Computed values

## Mg4Ti2Ta3N9 [P-3m1, #164]
r2SCAN meta-GGA results
ratio of the second-greatest to the greatest of the three principal plasma energies: 1
share of sunlight that a flat surface absorbs: 53 %
transmittance of daylight through a film 200 nm thick: 4 %
plasmonic quality −ε1/ε2 at 555 nm: 0.00
reflectance at 555 nm: 17 %
contrast of the reflectance between polarisations at 555 nm: 2 points

## MgP2N4 [R-3]
a learned potential, quasi-harmonic to first order, on a structure that the potential relaxed and DFT didn't results
thermal expansion along c at 300 K by a learned potential: 2.8 10⁻⁶/K